{"compound": "epsilon-NTa", "space_group": "P-62m", "method": "DFT (r2SCAN)", "current spin polarization (I_maj − I_min)/(I_maj + I_min) [%]": 0.00, "lowest Drude plasma frequency in any crystal direction [eV]": 3.21, "free-carrier plasma frequency along the direction where it is highest [eV]": 3.26, "resistivity–mean free path product [10⁻¹⁶ Ω m²]": 36.2, "ρ_0λ along the optimal transport axis [10⁻¹⁶ Ω m²]": 34.8, "worst-axis ρλ product [10⁻¹⁶ Ω m²]": 39.5}
{"compound": "CuGa4Pt", "space_group": "P4/mmm", "method": "the Boltzmann equation for a metal (r2SCAN, scaled by Ziman's formula, with PBEsol's spin-orbit correction)", "Ziman resistivity ρ_e-ph at T = 77 K (r²SCAN plus SOC correction, if any) [uOhm cm]": 2.22}
{"compound": "Ba3GaZn", "space_group": "Cmcm", "method": "linear response in r2SCAN", "electron-phonon coupling constant λ": 0.36}
{"compound": "Hg2Mg3Se5", "space_group": "I-4m2", "method": "TASK", "calculated TASK lowest direct band gap minus fundamental band gap [eV]": 0.00}
{"compound": "AgIn3Sb2Te2", "space_group": "P-4m2", "method": "r2SCAN+rVV10", "phonon MFP at 50% of cumulative κ_L at 300 K from the Boltzmann transport equation with r2SCAN [nm]": 42.6, "four-phonon contribution to the total scattering rate of heat-carrying phonons at 300 K (BTE, r2SCAN) [%]": 28.5, "isotope effect P = κ_pure/κ_nat − 1 on the lattice thermal conductivity at 300 K in vdW-corrected r2SCAN [%]": 0.34}
{"compound": "SeSiY2", "space_group": "I41/amd", "system": "temperature: 300", "method": "Boltzmann equation in the hybrid HSE06", "average phonon broadening relative to mode frequency at 300 K from the BTE with the HSE06 hybrid functional [%]": 0.47, "off-diagonal fraction κ_OD/κ_L at 300 K from phonon Boltzmann transport at the HSE06 level [%]": 1.37}
{"compound": "K2NaO3Tl", "space_group": "P21/c", "method": "G0W0@r2SCAN, before the exciton", "calculated G0W0 band gap without excitonic effects [eV]": 3.33}
{"compound": "GeInS3", "space_group": "P-31m", "method": "DD-RSH-CAM with spin-orbit coupling", "calculated minimum direct energy gap less the fundamental gap with the dielectric-dependent range-separated hybrid DD-RSH-CAM [eV]": 0.76}
{"compound": "CuHgSe2", "space_group": "I-42d", "method": "hybrid DFT (HSE06)", "largest local moment [μB]": 0.12, "saturation magnetisation μ_0M_s [T]": 0.05}
{"compound": "Hg2MgS3", "space_group": "Imm2", "method": "derived from AMSET without the carriers' screening of phonons (r2SCAN's bands fitted to HSE06's, with spin-orbit coupling), and from the phonons' Boltzmann equation (r2SCAN+rVV10)", "peak n-type ZT at 600 K with the lattice thermal conductivity scaled from 300 K": 0.29}
{"compound": "CdAsP", "space_group": "I212121", "method": "DFT (r2SCAN)", "ε_∞ (r2SCAN)": 11.02}
{"compound": "GaSi2Y6", "space_group": "P-62m", "method": "DFT-PBEsol", "density ρ [g/cm3]": 4.95, "energy relative to the most stable decomposition products [meV per atom]": 80, "DOS(E_F) [per eV per atom]": 1.46}